Simulation summary

Sn migration by the vacancy mechanism in Re (space group P63/mmc) (on Re's site, paired with a vacancy of Re) was studied in r2SCAN, where its Bader charge on Sn at the saddle point equals 0.33 e, its magnetic moment of Sn at the transition state equals 0 Bohr magnetons, its V_rel (saddle point) equals 1.6 Å3 and its shortest Sn–Re separation in the transition-state geometry equals 2.77 Å.
Within binary-encounter-Bethe (BEB) theory on G0W0 levels//ωB97X-D3(BJ), gaseous CaBr2 (name: calcium dibromide) (remark: this method missed its lab check) is found to have a peak total electron-impact ionisation cross-section of 12.8 Å².
Within PBEsol, a sulfur-on-titanium substitution in osbornite (TiN) (remark: not checked against measurements) is found to have a hydrostatic strain-induced shift in formation energy at ΔV/V = -1.5% of 61 meV, a hydrostatic strain-induced shift in formation energy at ΔV/V = +1.5% of -75 meV, a formation energy shift under -2% in-plane biaxial strain on (001) of 90 meV, a formation energy shift under +2% in-plane biaxial strain on (001) of -197 meV, a formation energy change ΔE_form (uniaxial stress ∥ [100], -1% strain) of 26 meV and a formation energy change ΔE_form (uniaxial stress ∥ [100], +1% strain) of -35 meV.
the clean Ta-terminated θ-TaN(0001) surface with an adsorbed Zn_4 cluster (adsorbed without reacting with the surface) was studied in RPBE (remark: the same calculation in r2SCAN+rVV10 missed its lab check; a larger cell may hold a lower, longer shape; the heaped form may be barely stable, or a saddle), where its energy of the non-flat (heaped or upright) geometry referenced to the flat-lying geometry equals 0.92 eV.
the aqueous oxidation of the Si-Si bond of SiF3-SiH2BH3⁻ (a cluster model of boron-doped silicon) by H2O2 (reactants plus 3 explicit H2O, etchant conc. 1 M, multistep oxidative route) was studied in PBE0-D3(BJ)/SMD//B3LYP-D4 (remark: this method missed its lab check; in ωB97M-V/SMD it lies below a neighboring minimum, so is no barrier from that side), where its ΔG‡(TS1) vs. separated reactants (Si–O formation + H transfer, 25 °C) equals 48.6 kJ/mol.
Au on Ge's site in rutile GeO2 (space group P42/mnm) (net spin 1 μB at charge 0 and 2 μB at charge -1) was studied in HSE06 (remark: such values missed their lab check), where its FWHM at 0 K of the luminescence from hole capture by a centre of charge -1 equals 0.65 eV.
A lanthanum-on-hafnium substitution paired with a tin-on-hafnium substitution in baddeleyite-type HfO2 (charge 0, spin 1/2, about C1 symmetry, nucleus: Hf with 7 O at 2.02 to 2.30 Å, 2.16 Å from the atom with the most spin) was studied in HSE06 (remark: the isotropic part lacks core polarization), where its ¹⁷⁷Hf HFC principal value Aii (lowest in magnitude) equals -6.73 MHz, its intermediate-magnitude principal value of the ¹⁷⁷Hf hyperfine tensor equals -9.82 MHz and its ¹⁷⁷Hf principal hyperfine coupling constant (largest in magnitude) equals -10.3 MHz.
Within ωB97X-D3(BJ), gaseous Pt(CH3)2CpI is found to have a molecular dipole moment of 5.00 D.
Within DD-r²SCAN, B on Si's site next to Mg on Si's site in 4H-SiC (space group P63mc) (on the quasi-cubic site of Si and the quasi-cubic site of Si, net spin 3 μB at charge 0 and 2 μB at charge -1, in a metastable form at charge -1) (remark: the spin is unsure; such values missed their lab check) is found to have a FWHM at 0 K of the luminescence from hole capture by a centre of charge -1 of 0.34 eV.
Within rev-vdW-DF2 on r²SCAN+rVV10 geometries, the reaction Si-O + H2S → Si-SH + H-O of one molecule with one Si-O bond in organosilicate glass (SiCOH) with CH3/Si = 1 (Si22C22O33H66 model) (attack at Si bearing 3 O and 1 C, leaving O attached to 2 Si with a bond angle of 128°, at one 1.65 Å bond selected for a low-energy product) (remark: barely checked against measurements; the glass is a bond-switching model; probably about 0.2 eV too low, to judge by coupled cluster on molecules) is found to have a transition-state energy relative to the gas-phase molecule and pristine glass of 1.61 eV and an activation energy relative to the molecule's lowest-energy state next to the bond of 1.79 eV.
Within r²SCAN on r²SCAN+rVV10 geometries, the adsorbed product of the step O-AlEt2* + H2O2 → O-AlEt(OEt)* + H2O (earlier: AlEt3 monomer binds at O-H and loses Et as C2H6) on hydroxylated α-Al2O3(0001) surface with 15.3 bridging OH groups per nm² (at a coverage of 0.73/nm²) (remark: the product may have lower forms) is found to have a change in vacuum level on adsorption (after minus before) of 0.57 eV.
Within r²SCAN ΔSCF on r²SCAN+rVV10 geometries, a surface Pt atom (bonded to H and 9 Pt; 0.1 Å above the adsorbate-free surface's top heavy atom; one of 3 alike) beside the adsorbed product of the step OMe* → H2C=O* + H* (earlier: OMe is adsorbed alone) on uncovered (111) face of platinum (at a coverage of 0.94/nm²) (remark: the program warned about the relaxation's electronic state; the product may have lower forms) is found to have a Pt 4f7/2 binding energy (referenced to the Fermi level, calibrated to one measured line) of 70.91 eV, a binding energy offset of the platinum 4f7/2 photoemission peak from the substrate's own peak of -0.15 eV, a Pt 4f7/2 BE shift from the substrate line (initial-state part only) of -0.35 eV and a final-state contribution to the Pt 4f7/2 core-level shift relative to the substrate peak of 0.20 eV.
A Ga atom (bonded to 4 O; 2.86 Å from the defect) at interstitial H (charge +1; as a hydroxyl; nearest metals Zn at 2.4 Å, Zn at 2.6 Å, Zn at 2.8 Å, Ga at 2.9 Å and In at 3.0 Å) in In-Ga-Zn oxide (amorphous, 1:1:2 metal atomic ratio) was studied in r2SCAN (remark: not checked against measurements; a learned potential made the glass; includes a lasting rearrangement of the glass; without the cell's charged background, about 0.2 eV higher per unit of positive charge; with the core hole its sign may differ), where its Ga 1s XPS binding energy shift (initial-state approximation) referenced to the mean of all Ga sites in the defect-free film equals -0.22 eV and its initial-state Ga 1s core-level shift (CLS) from the same atom's binding energy in the pristine structure equals -0.03 eV.
the reaction Si3H8* → SiH3SiH2* + SiH3* on Si-terminated tetragonal MoSi2(112) precovered with 3.6 (Cp) per nm² (1.65 nm² of surface per periodic cell) was studied in optB88-vdW//rev-vdW-DF2 (remark: the same calculation in rev-vdW-DF2 missed its lab check on clean surfaces' barriers; the barrier may be too high, as the path starts above the reactants' lowest state; the layer rearranges into a higher form than its reference, and a lower one may exist; the search may have missed a lower arrangement of the layer; the clean surface's cell may differ in width), where its change in apparent activation energy relative to the clean surface, both measured from the gas phase equals 1.18 eV.
Within HSE06 (partly with r²SCAN force constants) + T-matrix and Boltzmann transport, a lead-on-silicon substitution in β-Si3N4 (uncharged defects, mean over crystal directions) (remark: the same calculation in r2SCAN missed its lab check; this method makes the pure crystal's conductivity far too high; a defect's relative effect may be much too large) is found to have a defect density threshold for 10% suppression of κph at T = 300 K of 1.3e+18 per cm³ and a defect density threshold for 50% suppression of κph at T = 300 K of 2.5e+19 per cm³.
the SiH2Cl2* → SiH2Cl* + Cl* step on Mo3Si(110) with Si termination and 8.9 Cl per nm² preadsorbed (1.35 nm² of surface per periodic cell) was studied in optB88-vdW//rev-vdW-DF2 (remark: the same calculation in rev-vdW-DF2 missed its lab check on clean surfaces' barriers; the layer rearranges into a higher form than its reference, and a lower one may exist; DFT didn't follow the whole path; it binds differently on the clean surface), where its change in apparent activation energy relative to the clean surface, both measured from the gas phase equals 3.89 eV.